Calculated properties

Calculations on NdSb2O4Cl [P4/mmm] with MACE-MPA-0 (machine-learned potential) yield an elastic constant C44 of 2.26 GPa, a Poisson's ratio (Hill average) of 0.381, a longitudinal speed of sound in a polycrystal of 4.108 km/s, a transverse speed of sound in a polycrystal of 1.804 km/s and an elastic Debye temperature of 238.1 K.
With PBEsol+SOC, we obtain for TaPd2Cu [P4/mmm] a density of states within about 0.2 eV of the Fermi level of 0.587 states/eV per atom and a mean Fermi velocity of 4.554 10⁵ m/s.